Calculated properties

Ca$_{2}$GeO$_{4}$ in Pnma, orthorhombic; r2SCAN; splitting between the lowest and next conduction bands at the conduction band minimum 1.46 eV; minimum VB1–VB2 splitting over states near the VBM 0.00 eV; minimum eigenvalue of the hole effective-mass tensor 2.28 mₑ; highest hole effective mass in any crystal direction 29.82 mₑ; energy separation between the VBM and the opposite-spin valence band edge 0.00 eV; energy separation to the next band at the valence band maximum 0.00 eV
Ga$_{2}$SiSe in I-42d, tetragonal; r2SCAN; splitting between the lowest and next conduction bands at the conduction band minimum 0.03 eV; minimum VB1–VB2 splitting over states near the VBM 0.00 eV; minimum eigenvalue of the hole effective-mass tensor 0.45 mₑ; highest hole effective mass in any crystal direction 0.55 mₑ; energy separation between the VBM and the opposite-spin valence band edge 0.00 eV; energy separation to the next band at the valence band maximum 0.00 eV
CdS in P63mc; r²SCAN+rVV10; splitting between the lowest and next conduction bands at the conduction band minimum 0.78 eV; minimum VB1–VB2 splitting over states near the VBM 0.00 eV; minimum eigenvalue of the hole effective-mass tensor 1.20 mₑ; highest hole effective mass in any crystal direction 1.33 mₑ; energy separation between the VBM and the opposite-spin valence band edge 0.00 eV; energy separation to the next band at the valence band maximum 0.00 eV [measured: CdS (wurtzite, zincblende): hole mass = 0.8 m_e (300 K)]
SrB$_{2}$S$_{4}$ in P2$_{1}$/c, monoclinic; r2SCAN; splitting between the lowest and next conduction bands at the conduction band minimum 0.04 eV; minimum VB1–VB2 splitting over states near the VBM 0.00 eV; minimum eigenvalue of the hole effective-mass tensor 0.65 mₑ; highest hole effective mass in any crystal direction 9.62 mₑ; energy separation between the VBM and the opposite-spin valence band edge 0.00 eV; energy separation to the next band at the valence band maximum 0.06 eV